Compound	Space group	System	Method	Remark	Result
Al7Cu(110) slab	Pmmm, orthorhombic	9.1 Å film	DFT-PBEsol	doubtful	DOS within ~0.2 eV of EF 0.534 states/eV per atom
gray As	R-3m	sheet, 1 layer	r²SCAN+rVV10	-	EA 3.74 eV
InGaSeTe	Cm	sheet, 2 layers	PBE+D3(BJ)	-	average electron effective mass 0.17 mₑ
CuCr2S4	I41/amd	neutral O interstitial, 28-atom cell	DFT (r2SCAN)	-	DOS within ~0.4 eV of EF 0.312 states/eV per atom; spin polarisation near the Fermi level 73.52 %; total spin moment per cell 20.09 μB; maximum spin magnetic moment on a single atom 2.608 μB
IrO2	P42/mnm	Ga substituting for Ir, 1 in 8	DFT-PBEsol	-	substitution energy -2.62 eV
CsKF2	P4/mmm	(110) surface, 11.4 Å film	DFT (r2SCAN)	-	surface energy σ 0.10 J/m2
Al2GaEuAs	P3m1, trigonal	-	MACE-MPA-0 (machine-learned potential)	-	C44 12.73 GPa; Hill-averaged Poisson ratio 0.371; longitudinal wave velocity of the polycrystalline aggregate 3.607 km/s; vt (polycrystal) 1.634 km/s; ΘD (elastic) 193.2 K
Ge6Si	C2/m, monoclinic	point defect As_Ge (site 4 of 6), 1 in 36	DFT-PBE	-	substitution energy 0.38 eV